Q: What does PBEsol give for the (11-20) surface of ZrTiPt2Si2 (R3m) (4.2 Å film)?
A: The work function is 3.80 eV.

Task: estimate the r2SCAN+rVV10 result for Sn$_{2}$Cu$_{3}$Ni$_{6}$Sb (10$\bar{1}$0) (P$\bar{3}$m1) (film thickness 10.8 Å).
Answer: work function 4.71 eV

Q: What does HSE12s give for the (11-20) surface of Ti2AgAl3 (P3m1) (7.3 Å film)?
A: The work function is 3.77 eV.

Task: estimate the vdW-DF-C09 result for Ru$_{2}$NbZr (110) (Fm$\bar{3}$m) (film thickness 9.0 Å).
Answer: work function 3.97 eV

Q: What does r2SCAN give for Ti$_{4}$GeC$_{2}$Bi (11$\bar{2}$0) (P$\bar{6}$m2) (film thickness 6.3 Å)?
A: The work function is 3.58 eV.

Task: estimate the LDA result for SnRhIrLaP (100) (P4/nmm) (film thickness 6.2 Å).
Answer: work function 4.29 eV

Task: estimate the HSE06 result for the (001) surface of Y4CTe2 (C2/m) (14.6 Å film).
Answer: work function 2.68 eV

Task: estimate the r2SCAN+SOC result for MoHfGe (100) (Pnma) (film thickness 13.9 Å).
Answer: work function 3.24 eV

Q: What does WC give for Pd$_{3}$W (100) (I4/mmm) (film thickness 3.8 Å)?
A: The work function is 4.96 eV.

Task: estimate the LDA result for the (11-20) surface of CoNiCu2 (R3m) (3.7 Å film).
Answer: work function 4.42 eV

Task: estimate the HSE06 result for AuInAs$_{2}$ (010) (C2/m) (film thickness 7.4 Å).
Answer: work function 4.59 eV

Q: What does r2SCAN give for SnNiPtSc (110) (F$\bar{4}$3m) (film thickness 4.5 Å)?
A: The work function is 3.87 eV.

Task: estimate the PBEsol result for ScGeSe (100) (P4/nmm) (film thickness 9.2 Å).
Answer: work function 4.26 eV

Task: estimate the HISS+SOC result for ZnRh$_{2}$Ta (100) (I4/mmm) (film thickness 6.1 Å).
Answer: work function 4.52 eV

Q: What does HSE06 give for La$_{6}$GeTe$_{3}$S$_{2}$ (010) (C2/m) (film thickness 12.9 Å)?
A: The work function is 2.44 eV.

Task: estimate the optB86b-vdW result for a (110)-oriented film of InPtY$_{2}$ (approximately 10 Å thick, indexed in the ordered unit cell, with Cd on the outermost In sites).
Answer: work function 3.50 eV

Task: estimate the HSE06 result for Sn$_{6}$Cu$_{5}$Au (11$\bar{2}$0) (P$\bar{3}$1m) (film thickness 7.2 Å).
Answer: work function 4.26 eV

Q: What does HSE06 give for PtV$_{3}$N (110) (C2/m) (film thickness 10.6 Å)?
A: The work function is 3.77 eV.

Task: estimate the r2SCAN result for Ti$_{3}$Sc (001) (Pmmn) (film thickness 5.2 Å).
Answer: work function 3.32 eV

Task: estimate the r2SCAN result for CoRh (110) (P4mm) (film thickness 3.7 Å) (remark: doubtful).
Answer: work function 4.71 eV

Task: estimate the HSE06 result for LaBa$_{3}$S$_{4}$ (010) (P2/c) (film thickness 8.7 Å).
Answer: work function 1.49 eV

Q: What does r2SCAN+SOC give for α-niobium subcarbide (010) (Pnma) (film thickness 7.7 Å)?
A: The work function is 3.28 eV.

Q: What does PBEsol give for CuCo$_{2}$Ti$_{3}$ (10$\bar{1}$0) (P$\bar{3}$m1) (film thickness 10.9 Å)?
A: The work function is 3.89 eV.

Task: estimate the PBEsol result for GaAg$_{2}$PdF$_{6}$ (110) (P$\bar{1}$) (film thickness 12.9 Å) (remark: doubtful: the cells may differ in a second way, such as a distortion that only some of them made, so their differences needn't come from the stated change).
Answer: work function 6.27 eV